{"formula": "Al₆TeO₁₂", "sg": "R3̄", "xc": "PBEsol+SOC", "hole mass (harmonic mean over directions) [m_e]": 1.101}
{"formula": "NaLi₃Be₂Te₄", "sg": "Cm", "xc": "r2SCAN+rVV10", "hole mass (harmonic mean over directions) [m_e]": 0.477}
{"formula": "Ba2Nb2O7", "sg": "C2/m", "xc": "AM05", "hole mass (harmonic mean over directions) [m_e]": 2.712}
{"formula": "CdIn₂S₂Se₂", "sg": "C2", "xc": "r2SCAN", "hole mass (harmonic mean over directions) [m_e]": 0.414}